crystal  symmetry  functional  remark  result
Nb4V3MoCr16  P-43m  PET-OMat-S (machine-learned potential)  -  polycrystalline shear modulus in the Voigt-Reuss-Hill approximation 56.88 GPa; Hill-averaged Young's modulus 156.7 GPa; Γ-point frequency of the computational cell's topmost phonon branch 410.9 cm⁻¹; NbVCr4–NbMoCr4 mixing energy (F-43m endmembers as reference) 0.905 meV/atom; VRH Poisson's ratio 0.377; v_L (polycrystal) 6.196 km s⁻¹
Al4As3B2Sb3  Cm, No. 8  PET-OMAD-S (machine-learned potential)  -  polycrystalline shear modulus in the Voigt-Reuss-Hill approximation 38.11 GPa; Hill-averaged Young's modulus 96.75 GPa; VRH Poisson's ratio 0.269; Vickers hardness H_V from an empirical formula 5.755 GPa
BiNbTiZr5  Amm2, No. 38  PET-OMat-S (machine-learned potential)  doubtful: it relaxed to a cell whose proportions differ from the given one's by over 8%  polycrystalline shear modulus in the Voigt-Reuss-Hill approximation 20.67 GPa; Hill-averaged Young's modulus 57.83 GPa; Γ-point frequency of the computational cell's topmost phonon branch 215.0 cm⁻¹; Ti6NbBi–Zr6NbBi mixing energy (Amm2 endmembers as reference) -10.45 meV/atom; VRH Poisson's ratio 0.399; v_L (polycrystal) 4.018 km s⁻¹
BrCs4H3  Pmmm, No. 47  PBEsol  -  polycrystalline shear modulus in the Voigt-Reuss-Hill approximation 6.44 GPa; Hill-averaged Young's modulus 16.11 GPa; VRH Poisson's ratio 0.250; v_L (polycrystal) 2.345 km s⁻¹; v_t (polycrystal) 1.354 km s⁻¹; Debye temperature from elastic constants 135.2 K
ordered Mg1.5Zn4.5Al  Immm, No. 71  MACE-MPA-0 (machine-learned potential)  -  polycrystalline shear modulus in the Voigt-Reuss-Hill approximation 12.34 GPa; Hill-averaged Young's modulus 34.52 GPa; VRH Poisson's ratio 0.398; v_L (polycrystal) 3.824 km s⁻¹; v_t (polycrystal) 1.572 km s⁻¹; Debye temperature from elastic constants 206.1 K
Co3NiPd4  P-6m2, No. 187  MACE-MPA-0 (machine-learned potential)  -  polycrystalline shear modulus in the Voigt-Reuss-Hill approximation 64.82 GPa; Hill-averaged Young's modulus 172.8 GPa; elastic modulus C11 270.8 GPa; elastic modulus C12 146.5 GPa; elastic modulus C13 102.8 GPa; elastic modulus C33 302.8 GPa
MgZr3  R-3m  PET-MAD-S 1.6 (machine-learned potential)  -  polycrystalline shear modulus in the Voigt-Reuss-Hill approximation 14.07 GPa; Hill-averaged Young's modulus 39.35 GPa; elastic modulus C11 105.6 GPa; elastic modulus C12 44.41 GPa; elastic modulus C13 39.73 GPa; elastic modulus C33 120.2 GPa
cadmium metastannate (CdSnO3)  R3c, No. 161  SevenNet-0 (machine-learned potential)  -  polycrystalline shear modulus in the Voigt-Reuss-Hill approximation 62.88 GPa; Hill-averaged Young's modulus 165.2 GPa; elastic modulus C11 267.5 GPa; elastic modulus C12 136.2 GPa; elastic modulus C13 100.3 GPa; elastic modulus C33 172.7 GPa
Au2Nb  Cmcm, No. 63  PET-MAD-S 1.6 (machine-learned potential)  -  polycrystalline shear modulus in the Voigt-Reuss-Hill approximation 58.47 GPa; Hill-averaged Young's modulus 156.4 GPa; VRH Poisson's ratio 0.338; v_L (polycrystal) 3.929 km s⁻¹; v_t (polycrystal) 1.945 km s⁻¹; Debye temperature from elastic constants 250.7 K
MoN6Nb2Zr3  P-6m2, No. 187  PET-OMAD-S (machine-learned potential)  -  polycrystalline shear modulus in the Voigt-Reuss-Hill approximation 131.1 GPa; Hill-averaged Young's modulus 337.8 GPa; elastic modulus C11 445.1 GPa; elastic modulus C12 172.1 GPa; elastic modulus C13 179.4 GPa; elastic modulus C33 440.7 GPa
BaNi2Zn3  Cmcm  SevenNet-l3i5 (machine-learned potential)  -  polycrystalline shear modulus in the Voigt-Reuss-Hill approximation 22.27 GPa; Hill-averaged Young's modulus 60.63 GPa; Γ-point frequency of the computational cell's topmost phonon branch 255.3 cm⁻¹; VRH Poisson's ratio 0.361; v_L (polycrystal) 3.870 km s⁻¹; v_t (polycrystal) 1.804 km s⁻¹
CaMgIn  P-62m  PET-OMAD-S (machine-learned potential)  -  polycrystalline shear modulus in the Voigt-Reuss-Hill approximation 16.30 GPa; Hill-averaged Young's modulus 42.44 GPa; elastic modulus C11 56.07 GPa; elastic modulus C12 17.15 GPa; elastic modulus C13 33.44 GPa; elastic modulus C33 41.07 GPa
AgI3Li2  Cmc21, No. 36  MACE-MPA-0+D3(BJ) (machine-learned potential)  -  polycrystalline shear modulus in the Voigt-Reuss-Hill approximation 3.77 GPa; Hill-averaged Young's modulus 10.65 GPa; Γ-point frequency of the computational cell's topmost phonon branch 307.8 cm⁻¹; AgI–LiI mixing energy (P63mc endmembers as reference) 3.846 meV/atom; VRH Poisson's ratio 0.414; v_L (polycrystal) 2.445 km s⁻¹
dicalcium manganate (Ca2MnO4)  Pbam, No. 55  MACE-MPA-0 (machine-learned potential)  -  polycrystalline shear modulus in the Voigt-Reuss-Hill approximation 66.03 GPa; Hill-averaged Young's modulus 168.4 GPa; VRH Poisson's ratio 0.275; v_L (polycrystal) 7.382 km s⁻¹; v_t (polycrystal) 4.113 km s⁻¹; Debye temperature from elastic constants 593.9 K
Cu2ScY  P4/mmm, No. 123  PET-OMat-S (machine-learned potential)  -  polycrystalline shear modulus in the Voigt-Reuss-Hill approximation 33.49 GPa; Hill-averaged Young's modulus 87.74 GPa; elastic modulus C11 108.4 GPa; elastic modulus C12 59.16 GPa; elastic modulus C13 59.44 GPa; elastic modulus C33 120.7 GPa
AuPd4Sc5  P4/mmm, No. 123  PET-OMat-S (machine-learned potential)  -  polycrystalline shear modulus in the Voigt-Reuss-Hill approximation 33.48 GPa; Hill-averaged Young's modulus 91.06 GPa; elastic modulus C11 137.1 GPa; elastic modulus C12 92.98 GPa; elastic modulus C13 94.44 GPa; elastic modulus C33 138.6 GPa
P2Ru3Ti  Pmc21, No. 26  PET-MAD-S 1.6 (machine-learned potential)  -  polycrystalline shear modulus in the Voigt-Reuss-Hill approximation 72.07 GPa; Hill-averaged Young's modulus 193.6 GPa; VRH Poisson's ratio 0.343; v_L (polycrystal) 5.931 km s⁻¹; v_t (polycrystal) 2.901 km s⁻¹; Debye temperature from elastic constants 408.9 K
Cr2Rh5  C2/c  MACE-MPA-0 (machine-learned potential)  -  polycrystalline shear modulus in the Voigt-Reuss-Hill approximation 125.1 GPa; Hill-averaged Young's modulus 317.8 GPa; VRH Poisson's ratio 0.270; v_L (polycrystal) 6.042 km s⁻¹; v_t (polycrystal) 3.393 km s⁻¹; Debye temperature from elastic constants 472.1 K
Ag9Cu  P2/m  EAM (force field)  -  polycrystalline shear modulus in the Voigt-Reuss-Hill approximation 32.35 GPa; Hill-averaged Young's modulus 88.36 GPa; VRH Poisson's ratio 0.365; v_L (polycrystal) 3.849 km s⁻¹; v_t (polycrystal) 1.772 km s⁻¹; Debye temperature from elastic constants 232.7 K
Hf5TiZr2O2  I4/mmm  MACE-MPA-0 (machine-learned potential)  -  polycrystalline shear modulus in the Voigt-Reuss-Hill approximation 51.09 GPa; Hill-averaged Young's modulus 134.7 GPa; Γ-point frequency of the computational cell's topmost phonon branch 400.8 cm⁻¹; Hf3ZrO–Ti3ZrO mixing energy (Pm-3m endmembers as reference) 10.17 meV/atom; VRH Poisson's ratio 0.318; v_L (polycrystal) 4.198 km s⁻¹
Zn4Ge4Te3Se  P3m1  MACE-MPA-0 (machine-learned potential)  -  polycrystalline shear modulus in the Voigt-Reuss-Hill approximation 16.59 GPa; Hill-averaged Young's modulus 42.91 GPa; elastic modulus C11 59.44 GPa; elastic modulus C12 18.44 GPa; elastic modulus C13 27.39 GPa; elastic modulus C33 46.14 GPa
Au4HgZn3Zr8  Immm, No. 71  PET-OMAD-S (machine-learned potential)  -  polycrystalline shear modulus in the Voigt-Reuss-Hill approximation 30.18 GPa; Hill-averaged Young's modulus 83.31 GPa; Γ-point frequency of the computational cell's topmost phonon branch 206.2 cm⁻¹; Zr2AuZn–Zr2AuHg mixing energy (I4/mmm endmembers as reference) 2.145 meV/atom; VRH Poisson's ratio 0.380; v_L (polycrystal) 3.830 km s⁻¹
Sc4CSn2  I4/mmm  PBEsol  -  polycrystalline shear modulus in the Voigt-Reuss-Hill approximation 47.21 GPa; Hill-averaged Young's modulus 119.6 GPa; elastic modulus C11 194.2 GPa; elastic modulus C12 33.09 GPa; elastic modulus C13 32.59 GPa; elastic modulus C33 182.4 GPa
Br2Cl4KRbZr  I-4, No. 82  MACE-MPA-0 (machine-learned potential)  -  polycrystalline shear modulus in the Voigt-Reuss-Hill approximation 2.85 GPa; Hill-averaged Young's modulus 7.28 GPa; Γ-point frequency of the computational cell's topmost phonon branch 284.2 cm⁻¹; Rb2ZrCl4Br2–K2ZrCl4Br2 mixing energy (I4/m endmembers as reference) 0.592 meV/atom; VRH Poisson's ratio 0.275; v_L (polycrystal) 1.811 km s⁻¹